Simulation summary

| Compound | Symmetry | Case | Theory | Remark | Result |
|---|---|---|---|---|---|
| LaAg3S3 | R-3 | electrons | HSE06 + spin-orbit coupling | - | S (600 K, doping 1e+18 cm⁻³) -419 μV K⁻¹; S (600 K, doping 1e+19 cm⁻³) -228 μV K⁻¹; S (600 K, doping 1e+20 cm⁻³) -80 μV K⁻¹ |
| LaY3S6 | P2_1/m | electrons in the conduction band | HSE06 + spin-orbit coupling | - | S (600 K, doping 1e+18 cm⁻³) -541 μV K⁻¹; S (600 K, doping 1e+19 cm⁻³) -344 μV K⁻¹; S (600 K, doping 1e+20 cm⁻³) -158 μV K⁻¹; S (600 K, doping 1e+21 cm⁻³) -36 μV K⁻¹ |
| tetragonal BiOI | P4/nmm | electrons in the conduction band | HSE06 + spin-orbit coupling | - | S (600 K, doping 1e+18 cm⁻³) -512 μV K⁻¹; S (600 K, doping 1e+19 cm⁻³) -314 μV K⁻¹; S (600 K, doping 1e+20 cm⁻³) -123 μV K⁻¹; S (600 K, doping 1e+21 cm⁻³) -48 μV K⁻¹ |
| Zn2Ge3O8 | P4_332 | electrons in the conduction band | r²SCAN + spin-orbit coupling | - | S (600 K, doping 1e+18 cm⁻³) -426 μV K⁻¹; S (600 K, doping 1e+19 cm⁻³) -233 μV K⁻¹; S (600 K, doping 1e+20 cm⁻³) -81 μV K⁻¹ |
| olivine-type LiInGeO4 | - | electrons in the conduction band | r²SCAN + spin-orbit coupling | - | S (600 K, doping 1e+18 cm⁻³) -446 μV K⁻¹; S (600 K, doping 1e+19 cm⁻³) -253 μV K⁻¹; S (600 K, doping 1e+20 cm⁻³) -93 μV K⁻¹ |
| AgAlGe2O6 | C2/c | electrons in the conduction band | HSE06 + spin-orbit coupling | - | S (600 K, doping 1e+18 cm⁻³) -469 μV K⁻¹; S (600 K, doping 1e+19 cm⁻³) -275 μV K⁻¹; S (600 K, doping 1e+20 cm⁻³) -107 μV K⁻¹ |
| SrGa2O4 | P2_1/c | free holes | r²SCAN + spin-orbit coupling | The holes are so heavy that they may hop rather than move in bands, which the calculation assumes | S (600 K, doping 1e+18 cm⁻³) 833 μV K⁻¹; S (600 K, doping 1e+19 cm⁻³) 635 μV K⁻¹; S (600 K, doping 1e+20 cm⁻³) 437 μV K⁻¹; S (600 K, doping 1e+21 cm⁻³) 242 μV K⁻¹ |
| TlBS2 | R-3m | electrons in the conduction band | r²SCAN + spin-orbit coupling | - | S (600 K, doping 1e+18 cm⁻³) -649 μV K⁻¹; S (600 K, doping 1e+19 cm⁻³) -450 μV K⁻¹; S (600 K, doping 1e+20 cm⁻³) -251 μV K⁻¹; S (600 K, doping 1e+21 cm⁻³) -50 μV K⁻¹ |
| Sr3Al2O6 | I4/mmm | free holes | HSE06 + spin-orbit coupling | - | S (600 K, doping 1e+18 cm⁻³) 637 μV K⁻¹; S (600 K, doping 1e+19 cm⁻³) 439 μV K⁻¹; S (600 K, doping 1e+20 cm⁻³) 246 μV K⁻¹; S (600 K, doping 1e+21 cm⁻³) 89 μV K⁻¹ |
| Sr6HfO8 | Fm-3m | electrons in the conduction band | r²SCAN + spin-orbit coupling | - | S (600 K, doping 1e+18 cm⁻³) -505 μV K⁻¹; S (600 K, doping 1e+19 cm⁻³) -310 μV K⁻¹; S (600 K, doping 1e+20 cm⁻³) -146 μV K⁻¹; S (600 K, doping 1e+21 cm⁻³) -88 μV K⁻¹ |
| ThAs2 | Pnma | electrons in the conduction band | r²SCAN + spin-orbit coupling | The undoped crystal's own electrons and holes change the coefficient by 10 μV/K or more up to 10²⁰ per cm³ at 300 K, up to 10²⁰ at 600 K and up to 10²⁰ at 900 K, and the second set's often at heavier doping and lower temperature too. Those values, of which some even have their sign reversed, hang on the overlap, and on giving electrons and holes the same relaxation time. r2SCAN can close a real gap. HSE06 gives these bands no gap | S (600 K, doping 1e+18 cm⁻³) 26 μV K⁻¹; S (600 K, doping 1e+19 cm⁻³) 23 μV K⁻¹; S (600 K, doping 1e+20 cm⁻³) -13 μV K⁻¹; S (600 K, doping 1e+21 cm⁻³) -55 μV K⁻¹ |
| LiTaO3 | P-1 | electrons in the conduction band | HSE06 + spin-orbit coupling | - | S (600 K, doping 1e+18 cm⁻³) -831 μV K⁻¹; S (600 K, doping 1e+19 cm⁻³) -632 μV K⁻¹; S (600 K, doping 1e+20 cm⁻³) -434 μV K⁻¹; S (600 K, doping 1e+21 cm⁻³) -235 μV K⁻¹ |
| Na6(SO4)2ClF | Fm-3m | electrons | HSE06 + spin-orbit coupling | - | S (600 K, doping 1e+18 cm⁻³) -506 μV K⁻¹; S (600 K, doping 1e+19 cm⁻³) -310 μV K⁻¹; S (600 K, doping 1e+20 cm⁻³) -133 μV K⁻¹ |
| MgGa2SnN4 | I-42m | electrons in the conduction band | r²SCAN + spin-orbit coupling | - | S (600 K, doping 1e+18 cm⁻³) -354 μV K⁻¹; S (600 K, doping 1e+19 cm⁻³) -171 μV K⁻¹; S (600 K, doping 1e+20 cm⁻³) -54 μV K⁻¹ |
| La2HfO5 | Pnma | electrons in the conduction band | HSE06 + spin-orbit coupling | - | S (600 K, doping 1e+18 cm⁻³) -506 μV K⁻¹; S (600 K, doping 1e+19 cm⁻³) -310 μV K⁻¹; S (600 K, doping 1e+20 cm⁻³) -141 μV K⁻¹; S (600 K, doping 1e+21 cm⁻³) -70 μV K⁻¹ |
| BiSiTe3 | R-3 | electrons in the conduction band | r²SCAN + spin-orbit coupling | The undoped crystal's own electrons and holes change the coefficient by 10 μV/K or more up to 10¹⁸ per cm³ at 600 K and up to 10¹⁹ at 900 K, and the second set's often at heavier doping and lower temperature too. Those values hang on the gap, and on giving electrons and holes the same relaxation time. r2SCAN usually makes a gap too narrow. HSE06 gives these bands a gap of 0.39 eV | S (600 K, doping 1e+18 cm⁻³) -274 μV K⁻¹; S (600 K, doping 1e+19 cm⁻³) -238 μV K⁻¹; S (600 K, doping 1e+20 cm⁻³) -126 μV K⁻¹; S (600 K, doping 1e+21 cm⁻³) -44 μV K⁻¹ |
| LaI3 | Cmcm | electrons in the conduction band | r²SCAN + spin-orbit coupling | - | S (600 K, doping 1e+18 cm⁻³) -625 μV K⁻¹; S (600 K, doping 1e+19 cm⁻³) -427 μV K⁻¹; S (600 K, doping 1e+20 cm⁻³) -233 μV K⁻¹; S (600 K, doping 1e+21 cm⁻³) -67 μV K⁻¹ |
| ordered Sr0.75Ca0.25O | Cmmm | free holes | HSE06 + spin-orbit coupling | - | S (600 K, doping 1e+18 cm⁻³) 814 μV K⁻¹; S (600 K, doping 1e+19 cm⁻³) 616 μV K⁻¹; S (600 K, doping 1e+20 cm⁻³) 420 μV K⁻¹; S (600 K, doping 1e+21 cm⁻³) 237 μV K⁻¹ |
| BaGa4O7 | P63/m | holes | r²SCAN + spin-orbit coupling | - | S (600 K, doping 1e+18 cm⁻³) 831 μV K⁻¹; S (600 K, doping 1e+19 cm⁻³) 632 μV K⁻¹; S (600 K, doping 1e+20 cm⁻³) 434 μV K⁻¹; S (600 K, doping 1e+21 cm⁻³) 240 μV K⁻¹ |
| WOCl4 | I4 | electrons | r²SCAN + spin-orbit coupling | - | S (600 K, doping 1e+18 cm⁻³) -720 μV K⁻¹; S (600 K, doping 1e+19 cm⁻³) -522 μV K⁻¹; S (600 K, doping 1e+20 cm⁻³) -326 μV K⁻¹; S (600 K, doping 1e+21 cm⁻³) -141 μV K⁻¹ |
| HgGeS | P3m1 | electrons in the conduction band | HSE06 + spin-orbit coupling | - | S (600 K, doping 1e+18 cm⁻³) -514 μV K⁻¹; S (600 K, doping 1e+19 cm⁻³) -318 μV K⁻¹; S (600 K, doping 1e+20 cm⁻³) -139 μV K⁻¹; S (600 K, doping 1e+21 cm⁻³) -46 μV K⁻¹ |
| Rb3Nb(O2)4 | I-42m | free holes | HSE06 + spin-orbit coupling | The holes are so heavy that they may hop rather than move in bands, which the calculation assumes | S (600 K, doping 1e+18 cm⁻³) 799 μV K⁻¹; S (600 K, doping 1e+19 cm⁻³) 600 μV K⁻¹; S (600 K, doping 1e+20 cm⁻³) 402 μV K⁻¹; S (600 K, doping 1e+21 cm⁻³) 202 μV K⁻¹ |
| TlHP2O7 | P2_1/c | electrons in the conduction band | HSE06 + spin-orbit coupling | - | S (600 K, doping 1e+18 cm⁻³) -506 μV K⁻¹; S (600 K, doping 1e+19 cm⁻³) -310 μV K⁻¹; S (600 K, doping 1e+20 cm⁻³) -134 μV K⁻¹ |
| stannite Ag2CdSnSe4 | - | free holes | r²SCAN + spin-orbit coupling | The undoped crystal's own electrons and holes change the coefficient by 10 μV/K or more up to 10¹⁸ per cm³ at 300 K, up to 10¹⁹ at 600 K and up to 10²⁰ at 900 K, and the second set's often at heavier doping and lower temperature too. Those values, of which some even have their sign reversed, hang on the gap, and on giving electrons and holes the same relaxation time. r2SCAN usually makes a gap too narrow. HSE06 gives these bands a gap of 0.65 eV | S (600 K, doping 1e+18 cm⁻³) -86 μV K⁻¹; S (600 K, doping 1e+19 cm⁻³) 199 μV K⁻¹; S (600 K, doping 1e+20 cm⁻³) 250 μV K⁻¹; S (600 K, doping 1e+21 cm⁻³) 117 μV K⁻¹ |
| ordered Hg0.5Cd0.5Te | Pmn2_1 | free holes | HSE06 + spin-orbit coupling | - | S (600 K, doping 1e+18 cm⁻³) 487 μV K⁻¹; S (600 K, doping 1e+19 cm⁻³) 340 μV K⁻¹; S (600 K, doping 1e+20 cm⁻³) 168 μV K⁻¹; S (600 K, doping 1e+21 cm⁻³) 50 μV K⁻¹ |
| BaSe3 | P-42_1m | free holes | r²SCAN + spin-orbit coupling | The undoped crystal's own electrons and holes change the coefficient by 10 μV/K or more up to 10¹⁸ per cm³ at 900 K, and the second set's often at heavier doping and lower temperature too. Those values hang on the gap, and on giving electrons and holes the same relaxation time. r2SCAN usually makes a gap too narrow. HSE06 gives these bands a gap of 1.85 eV | S (600 K, doping 1e+18 cm⁻³) 764 μV K⁻¹; S (600 K, doping 1e+19 cm⁻³) 566 μV K⁻¹; S (600 K, doping 1e+20 cm⁻³) 373 μV K⁻¹; S (600 K, doping 1e+21 cm⁻³) 196 μV K⁻¹ |
| Sn2TeS6 | P-31m | electrons | r²SCAN + spin-orbit coupling | The undoped crystal's own electrons and holes change the coefficient by 10 μV/K or more up to 10¹⁸ per cm³ at 900 K, and the second set's often at heavier doping and lower temperature too. Those values hang on the gap, and on giving electrons and holes the same relaxation time. r2SCAN usually makes a gap too narrow. HSE06 gives these bands a gap of 1.36 eV | S (600 K, doping 1e+18 cm⁻³) -670 μV K⁻¹; S (600 K, doping 1e+19 cm⁻³) -473 μV K⁻¹; S (600 K, doping 1e+20 cm⁻³) -280 μV K⁻¹; S (600 K, doping 1e+21 cm⁻³) -116 μV K⁻¹ |
| Ca2As | I4/mmm | electrons in the conduction band | HSE06 + spin-orbit coupling | - | S (600 K, doping 1e+18 cm⁻³) -201 μV K⁻¹; S (600 K, doping 1e+19 cm⁻³) -302 μV K⁻¹; S (600 K, doping 1e+20 cm⁻³) -203 μV K⁻¹; S (600 K, doping 1e+21 cm⁻³) -58 μV K⁻¹ |
| Sr2PdZrO6 | P2_1/c | electrons in the conduction band | HSE06 + spin-orbit coupling | - | S (600 K, doping 1e+18 cm⁻³) -696 μV K⁻¹; S (600 K, doping 1e+19 cm⁻³) -498 μV K⁻¹; S (600 K, doping 1e+20 cm⁻³) -299 μV K⁻¹; S (600 K, doping 1e+21 cm⁻³) -106 μV K⁻¹ |
| Tl3V5O14 | P31m | free holes | HSE06 + spin-orbit coupling | - | S (600 K, doping 1e+18 cm⁻³) 744 μV K⁻¹; S (600 K, doping 1e+19 cm⁻³) 546 μV K⁻¹; S (600 K, doping 1e+20 cm⁻³) 347 μV K⁻¹; S (600 K, doping 1e+21 cm⁻³) 146 μV K⁻¹ |
| AlVO4 | P63mc | holes | HSE06 + spin-orbit coupling | - | S (600 K, doping 1e+18 cm⁻³) 824 μV K⁻¹; S (600 K, doping 1e+19 cm⁻³) 625 μV K⁻¹; S (600 K, doping 1e+20 cm⁻³) 427 μV K⁻¹; S (600 K, doping 1e+21 cm⁻³) 229 μV K⁻¹ |
| CaCuScSeS2 | Cmcm | electrons | HSE06 + spin-orbit coupling | - | S (600 K, doping 1e+18 cm⁻³) -582 μV K⁻¹; S (600 K, doping 1e+19 cm⁻³) -385 μV K⁻¹; S (600 K, doping 1e+20 cm⁻³) -198 μV K⁻¹; S (600 K, doping 1e+21 cm⁻³) -68 μV K⁻¹ |